Computed values

Within HSE06, Nb2VC3 [P-3m1] is found to have an elastic stiffness constant C33 of 572.0 GPa, an elastic stiffness constant C44 of 248.2 GPa, a ν (Hill average) of 0.226, a polycrystalline longitudinal sound velocity of 9.231 km/s, a polycrystalline transverse sound velocity of 5.489 km/s and a θD from elastic constants of 832.5 K.
When In0.25Ga0.75As (alloy, F-43m) is measured, the band gap is 1.18 eV (film, strained on GaAs, optical measurement). ordered In0.25Ga0.75As [No. 160] was studied in HISS, where its theoretical direct band gap equals 1.098 eV.
Within PET-OMat-S (machine-learned potential), HgZn2Te3 [No. 5] is found to have a Hill-averaged shear modulus GH of 18.07 GPa, a VRH Young's modulus of 46.07 GPa, a ν (Hill average) of 0.275, a polycrystalline longitudinal sound velocity of 2.916 km/s, a polycrystalline transverse sound velocity of 1.625 km/s and a θD from elastic constants of 175.6 K.
Within PET-OMat-S (machine-learned potential), MgHg4STe4 [No. 119] (external pressure of 1.5 GPa) is found to have a lowest ω_opt(Γ) (< 0 if imaginary) of 13.91 cm^-1.